Simulation summary

Y6Al2O (space group Fm-3m), (111) surface, 10.9 Å film by hybrid DFT (HSE06) (remark: doubtful: it includes the strain energy of another functional's geometry) => surface energy γ 1.10 J m⁻²
(110)-oriented ZrTaC surface (space group C2/m, #12), t_film = 6.1 Å by DFT-PBEsol => surface energy γ 2.96 J m⁻²
(110)-oriented Ti2V2GaS8 surface (space group Imm2, #44), t_film = 9.7 Å by SevenNet-l3i5 (machine-learned potential) => surface energy γ 0.24 J m⁻²
(110)-oriented Mg3Pd3Ga2 surface (space group Cmcm, #63), t_film = 7.7 Å by PET-OMAD-S (machine-learned potential) => surface energy γ 1.10 J m⁻²